{"compound": "Al₃Ir", "space_group": "P6₃/mmc", "system": "freestanding 0.43-nm-thick (112̄0)-oriented thin film, 2 atomic layers, 300 K, current along [0001]", "method": "RPBE on rescaled r²SCAN geometries", "remark": "not checked against measurements", "Sharvin conductance per unit width with E_F shifted by -0.2 eV [G₀/nm]": 2.97, "Sharvin conductance per unit width with E_F shifted by -0.1 eV [G₀/nm]": 2.72, "Sharvin conductance per unit width with E_F shifted by +0.1 eV [G₀/nm]": 3.51, "Sharvin conductance per unit width with E_F shifted by +0.2 eV [G₀/nm]": 3.49}
{"compound": "amorphous Ga₂O₃ (a-Ga₂O₃)", "system": "Ga atom (with a share of the trapped electrons; neighbours O at 1.90, 1.94 and 1.96 Å; nearest metal Ga at 2.45 Å; 2.54 Å from the defect) at interstitial H (charge -1; as a hydroxyl; nearest metals Ga at 2.4 Å, Ga at 2.5 Å, Ga at 2.7 Å, Ga at 2.9 Å and Ga at 3.2 Å)", "method": "DFT (r2SCAN)", "remark": "a learned potential made the glass; metals trap two of the electrons; includes a lasting rearrangement of the glass", "s-electron gain inside the atomic sphere vs. the same atom with no defect": 0.10}
{"compound": "wurtzite AlN", "space_group": "P63mc", "system": "K on Al's site, charge +1, spin 3/2, about C3v symmetry, nucleus: K with 5 N at 2.33 to 2.92 Å, part of the defect, 2.33 Å from the atom with the most spin", "method": "hybrid DFT (HSE06)", "remark": "a state with opposed spins is lower; the ground state is unsure; the isotropic part lacks core polarization", "A_iso(³⁹K) [MHz]": 21.5, "anisotropic ³⁹K hyperfine constant b (A∥ = a + 2b) [MHz]": -1.71}
{"compound": "dimerized Si(100)-(2×1) with one terminal Si-F bond per dimer atom", "system": "etch step (*Si)2(*SiF)Si• + SF4(g) → (*Si)2(*SiF)SiF + SF3(g) (the dangling bond taking F from SF4), 1.18 nm² cell", "method": "transition-state theory on r²SCAN+rVV10", "remark": "this method missed its lab check on barriers; semilocal DFT tends to lower or remove radicals' barriers", "base-10 logarithm of the reaction rate in s⁻¹ per unoccupied site, starting from the gaseous reactant at 1 Torr and 25 °C": 3.4, "base-10 logarithm of the reaction rate in s⁻¹ per unoccupied site, starting from the gaseous reactant at 1 Torr and 250 °C": 2.9, "base-10 logarithm of the reaction rate in s⁻¹ per unoccupied site, starting from the gaseous reactant at 1 Torr and 600 °C": 2.9, "log10(k/s⁻¹) for barrier crossing from the adsorbed state at 25 °C": 7.6, "log10(k/s⁻¹) for barrier crossing from the adsorbed state at 250 °C": 10.2, "log10(k/s⁻¹) for barrier crossing from the adsorbed state at 600 °C": 11.5}
{"compound": "GaN", "system": "F at the N position complexed with P at the N position, charge +1, spin 1/2, about C1 symmetry, nucleus: Ga with 2 N at 1.92 Å and 1 P at 2.23 Å, with the most spin", "method": "DD-PBE0 on HSE06 geometries", "remark": "this charge is never the stable one; the isotropic part lacks core polarization", "Fermi contact term for ⁶⁹Ga [MHz]": 1242, "anisotropic part (A∥ − a_iso)/2 of the ⁶⁹Ga hyperfine interaction [MHz]": 81.6}
{"compound": "ferroelectric orthorhombic (Pca2_1) ZrO₂ with 3.12% uncompensated oxygen vacancies (per O site)", "system": "(111) film at +2% biaxial strain, Zr32O62 cell, uniform polarization reversal through the tetragonal structure", "method": "r²SCAN+rVV10", "remark": "not checked against measurements", "energy barrier to polarisation reversal, ΔE_b [meV per formula unit]": 32.7, "reaction energy of polarization switching, E_final − E_initial, without dopant rearrangement [meV per formula unit]": 2.4, "½ΔP on switching, c-axis component [μC cm⁻²]": 49.7, "out-of-plane P_s [μC cm⁻²]": 28.4}
{"compound": "a-In-Ga-O (cation ratio In:Ga = 1:5)", "system": "O atom (of a hydroxyl; neighbours Ga at 1.95 Å (which has 4 O), Ga at 2.24 Å (5 O), In at 2.24 Å (6 O); H at 0.995 Å; 0.99 Å from the defect) at interstitial H (charge +1; as a hydroxyl; nearest metals Ga at 2.4 Å, Ga at 2.5 Å, Ga at 2.6 Å, In at 2.8 Å and Ga at 2.8 Å)", "method": "LAK ΔSCF on r²SCAN geometries", "remark": "a learned potential made the glass; without the cell's charged background, about 0.2 eV higher per unit of positive charge", "O 1s binding energy relative to the average for oxygen in the defect-free film [eV]": 1.40}
{"compound": "HfSiO₄", "space_group": "I4₁/amd", "system": "F at the O position complexed with P at the Si position, charge -1, spin 1/2, about C1 symmetry, nucleus: O with 1 P at 1.70 Å and 2 Hf at 2.11 to 2.16 Å, 1.7 Å from the atom with the most spin", "method": "hybrid DFT (HSE06)", "remark": "this charge is never the stable one", "isotropic hyperfine parameter a for ¹⁷O [MHz]": -74.5, "A_dip(¹⁷O) (A∥ = A_iso + 2A_dip) [MHz]": -18.8, "¹⁷O quadrupolar coupling constant C_Q [MHz]": -3.11, "asymmetry parameter η": 0.83, "integrated spin magnetization in the atom's Voronoi volume [electrons]": 0.122, "s-projected spin magnetization within the atom's PAW sphere [electrons]": 0.008}
{"compound": "Sb-doped MgZnO₂ (Pmc2₁) with 3.12% of the Zn sites replaced by Sb (6.6×10²⁰ cm⁻³)", "system": "ordered alloy, periodic array of neutral dopants, at the undoped r2SCAN lattice, site symmetry m, no spin-orbit coupling", "method": "DFT (r2SCAN)", "remark": "the same calculation in HSE06 missed its lab check; another form is close in energy, and other methods may prefer it", "Moss–Burstein shift from rigid-band filling of the pure host to the same electron concentration [eV]": 0.760, "Drude effective mass of the dopant-free host with as many conduction electrons, modelled with rigid bands [m_0]": 0.439, "unscreened plasma energy of the undoped host in the rigid-band approximation at the same electron concentration [eV]": 1.44}
{"compound": "InGaZnO₄", "space_group": "P2/m", "system": "Zn vacancy, with its cations ordered, net spin 0 μB at charge 0 and 1 μB at charge -1, in a metastable form at charge 0", "method": "HISS + one-dimensional multiphonon theory with HSE06 coupling", "remark": "one charge is never the lowest (negative U); may be a broken-symmetry spin state; the carrier's state changes on the way, so the curve is extrapolated; the carrier changes its orbital on the way; from an extrapolated curve; other routes probably dominate; such values missed their lab check badly, and real capture can be far faster", "electron trapping cross-section at room temperature, direct multiphonon mechanism, trap charge 0 before capture [cm²]": 5e-24}
{"compound": "ZrC", "space_group": "Fm3̄m", "system": "Rh dissolved, rich limits set by the pure elements or spontaneous vacancies, ignoring other compounds", "method": "PBEsol on r²SCAN geometries", "remark": "the same calculation in r2SCAN missed its lab check", "equilibrium activation energy for diffusion by the C vacancy mechanism, relative to its most stable site (Zr-rich limit) [eV]": 2.22, "activation energy for C-vacancy-mediated diffusion at equilibrium under C-rich conditions, referenced to the most stable site [eV]": 4.98}
{"compound": "AlH₃(N(CH₃)₃) adsorbed on the (0001) surface of ruthenium precovered with 5.9 Cl per nm²", "system": "1.02 nm² cell", "method": "RPBE//rev-vdW-DF2", "remark": "the same calculation in rev-vdW-DF2 missed its lab check on clean surfaces; it may split as it lands", "adsorption energy difference from the bare surface (positive if weaker) [eV]": 0.90}